First-principles data

Crystal, Symmetry, Method, Volume [Å³/atom]
CsCuZrS₃, Cmcm, optB88-vdW, 24